First-principles data

We ran r2SCAN meta-GGA on ZrTiSi2 (Pmmm) (at 8 GPa) and found that its calculated band gap is 0.00 eV.